First-principles data

At the transition-state theory on optB88-vdW//r2SCAN+rVV10 level, the reaction C-H* + RuO4 → C-(RuO4·H)* at a full inhibitor layer of HCOOH (bound by HCOOH + OH* → CHO2* + H2O; 1.4 per nm²) on methylated amorphous SiO2 (a model of SiOCH), with 2.8 Si-CH3 and 1.4 OH per nm² (1.45 nm² cell, gas at 10 Pa) (remark: not checked against measurements; one patch of a glass that a learned potential made; the slab may have a lower form; with estimated vibrations) shows a log10 of the site-normalised net rate (s⁻¹) at 150 °C, parallel reactions not considered of -8.1, a log10 of the site-normalised net rate (s⁻¹) at 250 °C, parallel reactions not considered of -6.5 and a log10 of the site-normalised net rate (s⁻¹) at 350 °C, parallel reactions not considered of -5.6.